r²SCAN on r²SCAN+rVV10 geometries run on pristine Ru(0001), N atom (bonded to 2 H, and to 2 Ru of the surface) of intact adsorbed NH2, adsorbate coverage of 0.99 per nm² finished: N Bader charge (ground state) = -1.16 e, Bader charge of N with the core hole (hole charge included) = -1.23 e, number of electrons gained by the adsorbate on core-hole formation from Bader analysis, which overestimates the charge transfer = 0.61
r²SCAN on r²SCAN+rVV10 geometries run on β-Si3N4(0001) (6.0 NH2/nm², 6.0 NH/nm²), surface N atom (bonded to H and Si, and to Hf of the adsorbate; accepting an H bond from N; 0.1 Å above the adsorbate-free surface's top heavy atom) beside the adsorbed product of the step N-Hf(NH2)2(NEtMe)* + NH3 → N-Hf(NH2)3* + HNEtMe (earlier: Hf(NEtMe)4 binds at N-H and loses NEtMe as HNEtMe, then NH3 replaces the grafted group's NEtMe with NH2, releasing HNEtMe (twice)), adsorbate coverage of 0.67 per nm² (remark: the product may have lower forms) finished: N Bader charge (ground state) = -1.81 e, Bader charge of N with the core hole (hole charge included) = -1.48 e